First-principles data

## 4H-silicon carbide (space group P6_3mc), substitutional B on the Si site (B_Si), Wyckoff position 2b, coordinated by 4 C at an average distance of 1.89 Å, chemical potentials referenced to the elemental phases (Δμ_i = 0)
r²SCAN with HSE06 band edges results
remark: not checked against measurements
formation energy with Fermi level in mid gap: 1.80 eV
most stable charge with Fermi level in mid gap: -1 e

## amorphous Al2O3 film surface with an areal OH density of 7.2/nm², reaction Mo(CO)6 → Mo(CO)5* + CO at a full inhibitor layer of HCOOH (bound by HCOOH + OH* → CHO2* + H2O; 4.5 per nm²), supercell area of 1.11 nm²
rev-vdW-DF2//r²SCAN+rVV10 results
remark: not checked against measurements; one patch of a glass that a learned potential made; the slab has a lower form
reaction energy (from the separated reactants to the adsorbed products): 1.61 eV
reaction energy (from the separated reactants to the separated products): 1.77 eV

## the reaction C6H6* → cyclo[CCHCHCHCHCH]* + H* on Si-terminated tetragonal MoSi2(112) precovered with 16.9 Si per nm², 1.24 nm² cell
harmonic transition-state theory on RPBE//rev-vdW-DF2 results
remark: the surface itself rearranges; the layer rearranges into a lower form than its reference; the layer has a lower arrangement that the search missed; counts from the reactant's rearranged layer; the top may be too high, as its layer is in a higher form than the reactant's
log10 of the backward rate constant in s⁻¹ (300 °C, per site at unit coverages): -12.1

## clean monoclinic WO3(001), ordered monolayer of the carboxylic acid C12H24O2 (R-COOH → RCOO* + H*, R = undecyl, H* on a surface anion)
rev-vdW-DF2 results
remark: not checked against measurements; a small difference, which magnifies errors; at one density or more, protons moved, so the layer isn't quite the equation's product
reaction energy per added molecule (on going from 1.84 to 3.69 per nm², negative if favourable): -2.3 eV

## the reaction Al(CH3CH(CH2)CH3)3* → Al(CH3CH(CH2)CH3)2* + CH3CH(CH2)CH3* on Al-terminated θ-CuAl2(001) precovered with 15.9 Al per nm², 1.83 nm² cell
r²SCAN+rVV10//rev-vdW-DF2 results
remark: the same calculation in rev-vdW-DF2 missed its lab check on clean surfaces' barriers; the surface itself rearranges; a bond is so stretched that an adsorbate may be little more than its pieces; an adsorbed state may be short-lived; no saddle was found on the path
energy of the proposed path's top above the adsorbed reactant: 0.06 eV

## gas-phase reaction MoCl5 + HOSiH2OSiH2OH → Mo(OSiH2OSiH2OH)Cl4 + HCl, second reactant: a molecular model of a pair of neighbouring silanols; surface modeled: silica
ωB97X-D3(BJ) results
Mo-Cl distance (reacting bond in the first reactant): 2.28 Å
Mo-Cl Mayer bond order (reacting bond in the first reactant): 1.13
Hirshfeld charge on the Mo in the first reactant: 0.65 e
H-O distance (reacting bond in the second reactant): 0.97 Å
H-O Mayer bond order (reacting bond in the second reactant): 0.93

## gas-phase reaction [Cu(OH)]2 → 2 Cu(OH)
PBE0-D3(BJ) results
remark: not checked against measurements
dissociation enthalpy at 298 K: 195.8 kJ/mol
reaction entropy at 298 K and 1 bar: 143 J/(mol K)

## hydrogenated amorphous silicon (a-Si:H) containing 10% hydrogen (H12Si108 supercell), one H2O molecule, within the 10-membered silicon ring at a single cell's bottleneck, centred 1.92 Å from the nearest atom of the undeformed glass, tightest contact 1.86 Å between O and Si
rev-vdW-DF2 on r²SCAN+rVV10 geometries results
remark: not checked against measurements; a learned potential made the glass; for the intact gas, which may also react with the glass; the gas is partly an ion, which semilocal DFT favours; a lower path may be missing
barrier to permeation (highest point of the easiest path through the glass, relative to the free gas): 3.17 eV
barrier to diffusion (highest point of the easiest path through the glass, relative to the lowest site): 3.76 eV

## gas-phase ion-pair formation e⁻ + AlCl(NMe2) → Al(NMe2)⁺ + Cl⁻ + e⁻
r²SCAN-D4//ωB97X-D3(BJ) results
remark: not checked against measurements
thermochemical threshold energy at 0 K: 7.76 eV

## gas-phase reaction SnH3(NEtMe) → SnH4 + MeN=CHMe
transition-state theory on ωB97M-V//PBE0-D3(BJ) results
remark: not checked against measurements
log10 of the high-pressure rate constant in s⁻¹ (200 °C): -14.9
log10 of the high-pressure rate constant in s⁻¹ (300 °C): -10.0
log10 of the high-pressure rate constant in s⁻¹ (400 °C): -6.5

## breakdown of MoO(CH2CHCH2) already adsorbed on molybdenum (321) into MoO* and CH2CHCH2*
rev-vdW-DF2 results
remark: this method missed its lab check
activation barrier from the adsorbed reactant: 0.47 eV

## lone Pt adatom at a B-type step edge on the Pt(111) surface
RPBE results
remark: the program warned about an electronic state
energy at the step's foot relative to the terrace: -0.665 eV

## wurtzite gallium(III) nitride (space group P6_3mc), vacancy-H pair (Va_N–H_i), spin state with total moment 0 μB for defect charge +2 and 1 μB for defect charge +1
DD-r²SCAN + one-dimensional multiphonon theory with HSE06 coupling results
remark: one charge is never the lowest (negative U); one vibration describes it poorly; such values missed their lab check badly, and real capture can be far faster
direct multiphonon capture cross-section at 300 K (hole capture at charge +1): 7e-24 cm²

## alpha-quartz silicon dioxide, F-vacancy pair (F_O–Va_O), most stable configuration of each charge state
HSE06 results
remark: not checked against measurements
transition level above valence band (+1/0): 4.92 eV
pressure coefficient of the transition level's height above the valence band (+1/0): 90 meV/GPa
pressure coefficient of the transition level's depth below the conduction band (+1/0): 15 meV/GPa

## fluorine incorporated in place of oxygen in an amorphous oxide of In, Ga and Zn in the atomic ratio 2:2:1, O site, d(In–O) = 2.04, 2.06, 2.07 Å in the defect-free cell, E_F = E_CBM, chemical potentials from ½F2 and ½O2
HISS results
remark: a learned potential made the glass; not checked against measurements; one site in one model
formation energy (charge +1): -0.40 eV
formation energy (charge -1): 0.28 eV

## amorphous In-Ga-Zn oxide (In:Ga:Zn = 5:1:6), Zn atom (bonded to 4 O; 2.52 Å from the defect) at an O vacancy (charge +2; the missing O was bonded to 2 In and 2 Zn; nearest metals Zn at 2.3 Å, In at 2.4 Å, Zn at 2.5 Å, In at 2.6 Å and Zn at 3.0 Å)
r2SCAN results
remark: such values missed their lab check; a learned potential made the glass
quadrupole coupling C_Q of ⁶⁷Zn: 27.3 MHz
field-gradient asymmetry η: 0.67

## wurtzite-type Al0.67Sc0.33N with lanthanum substituted on 16.7% of the cation sites, (0001) film, equibiaxial strain -1%, one SQS realization (Al24Sc16La8N48), lowest unconstrained path found for polarization switching in 48 f.u.
PBEsol results
remark: not checked against measurements
switching barrier: 33.1 meV per formula unit

## clean m-ZrO2(-111), surface Zr atom (bonded to 6 O and H, and to C of the adsorbate; 1.5 Å below the adsorbate-free surface's top heavy atom) beside intact adsorbed Hf(NEtMe)4, surface coverage 0.75 nm⁻²
r²SCAN ΔSCF on r²SCAN+rVV10 geometries results
remark: its lab check passed, but had no case like this; less sure for a transition metal in a compound
initial-state part of the Zr 3d5/2 shift (relative to the substrate's own line): -0.05 eV

## bixbyite In2O3 (space group Ia-3), Ag on In's site, C2-symmetric In site, neutral, 1e20 defects/cm³
HSE06 (partly with r²SCAN force constants) + T-matrix and Boltzmann transport results
remark: the same calculation in r2SCAN missed its lab check; the change in the bonds probably reaches beyond the atoms calculated
mean phonon-defect scattering rate from the mass change alone (0.5 THz): 5.4e-05 ns⁻¹
mean phonon-defect scattering rate from the mass change alone (1 THz): 0.00087 ns⁻¹
mean phonon-defect scattering rate from the mass change alone (1.5 THz): 0.0047 ns⁻¹
mean phonon-defect scattering rate from the mass change alone (2 THz): 0.017 ns⁻¹
mean phonon-defect scattering rate from the mass change alone (3 THz): 0.13 ns⁻¹
mean phonon-defect scattering rate from the mass change alone (4 THz): 0.48 ns⁻¹

## Y2Si2O7 in non-crystalline form, reaction Si-O + H2O → Si-OH + H-O of one molecule with one Si-O bond, mean of representative bonds, n = 2
rev-vdW-DF2 on r²SCAN+rVV10 geometries results
remark: barely checked against measurements; a learned potential made the glass; probably about 0.2 eV too low, to judge by coupled cluster on molecules; the search is unsure in glasses with a metal; many such bonds gave no path; the molecule may have easier ways to react; includes the molecule's move from another atom, where it may react more easily; at some sites a higher saddle may lie on the way
activation barrier (from the molecule's lowest state beside the bond): 1.02 eV

## pseudomorphic Ir film on Au(110)
RPBE results
remark: the same calculation in r2SCAN+rVV10 missed its lab check on wetting; includes a change of the substrate itself; a form with a torn or sheared substrate is lower
energy per atom to add monolayer 1 from the unstrained bulk metal (negative if it wets): 1.91 eV
change in surface energy from the first monolayer, against the bulk metal: 2.45 J/m²
binding energy per atom of the first monolayer against free atoms (positive if bound): 4.62 eV
energy per atom to bury the first monolayer under the substrate's top layer: -0.35 eV

## silicon dangling bond back-bonded to three silicon atoms near the interface of SiO2 with Si(001), 0.7 Å into the Si from interface 2, total charge +1, reaction: Si-H + H on an anion → bare Si + H2
r2SCAN results
remark: one path at one site in one model; the reactants have a lower arrangement; the same calculation in HSE06 missed its lab check
energy of the initial state relative to the neutral dangling bond alone, H2 in the gas and a hole at the valence edge of Si: 0.40 eV

## gaseous HNO3⁻, doublet, much stretched, anion of: nitric acid
ωB97X-D3(BJ) results
zero-point energy: 0.570 eV
lowest harmonic wavenumber: 114 cm-1
highest harmonic wavenumber: 3842 cm-1

## Ca–La pair (neutral atoms, isolated), lowest state found, referenced to the free atoms
scalar-relativistic CCSD(T) results
remark: not checked against measurements
interaction energy (0.4 Å apart): 3479.4 eV
interaction energy (0.45 Å apart): 2541.3 eV
interaction energy (0.5 Å apart): 1882.9 eV
interaction energy (0.6 Å apart): 1048.9 eV
interaction energy (0.7 Å apart): 626.7 eV
interaction energy (0.8 Å apart): 401.4 eV

## clean Si-terminated NiSi(100) surface (MnP-type structure), surface termination: first layer 0.87 Å above second layer ((Ni)), primitive in-plane cell
r2SCAN results
remark: not checked against measurements
fraction of electrons reflected into another band: 0.23

## gas-phase protonolysis TS for IrF6 + HI → IrF5I + HF, quartet path, step 1 of 2
ωB97X-D3(BJ) results
Ir-F distance (bond that the reaction breaks): 1.97 Å
Ir-F Mayer bond order (bond that the reaction breaks): 0.50
H-I distance (bond that the reaction breaks): 1.61 Å
H-I Mayer bond order (bond that the reaction breaks): 0.95
Ir-I distance (bond that the reaction forms): 3.62 Å
Ir-I Mayer bond order (bond that the reaction forms): 0.04

## gaseous InClI2, name: chlorodiiodoindium
CCSD(T)//ωB97X-D3(BJ) results
remark: not checked against measurements; probably a little low, as the bonds to iodine come out too short
vertical electron affinity: 1.15 eV
anion vertical detachment energy: 3.16 eV

## gas-phase dissociation B(tBu)Cl2 → B(tBu)Cl + Cl
PBE0-D3(BJ)//ωB97X-D3(BJ) results
remark: not checked against measurements
bond dissociation energy at 0 K: 5.14 eV

## Si–H bond-breaking reaction of the model silicon cluster SiH2(SiH3)-H with water in the aqueous phase, direct reaction in pure water with 3 more waters included explicitly, no intermediate adduct
LC-ωPBE-D3(BJ)/SMD//B3LYP-D4 results
remark: this method missed its lab check
Gibbs energy barrier at 25 °C (largest rise from the reactants or any minimum reached first): 127.1 kJ/mol
log10 of the Eyring rate per bond in s⁻¹ (25 °C, in pure water): -9.5

## 5-layer stack of BN in Ab Bc Cb Ac Cb stacking, site order: bottom to top, uppercase = anion
optB86b-vdW results
remark: not checked against measurements
mean electrostatic potential at layer 2's atoms minus layer 1's (from the bottom): 161.1 mV
mean electrostatic potential at layer 3's atoms minus layer 2's (from the bottom): 1.1 mV
mean electrostatic potential at layer 4's atoms minus layer 3's (from the bottom): -139.6 mV
mean electrostatic potential at layer 5's atoms minus layer 4's (from the bottom): 112.5 mV

## F–Bi pair (neutral atoms, isolated), lowest state found, referenced to the free atoms
scalar-relativistic LDA results
remark: not checked against measurements; lacks spin-orbit coupling, which matters here
interaction energy (1.5 Å apart): 1.871 eV
interaction energy (1.6 Å apart): -1.494 eV
interaction energy (1.8 Å apart): -4.520 eV

## gaseous AlH2(OMe)
PBE0-D3(BJ) results
Al-H distance (centre to ligand): 1.584 Å
Al-O distance (centre to ligand): 1.687 Å
intrinsic atomic orbital charge on the central Al: 0.98 e
Bader charge on the central Al: 2.31 e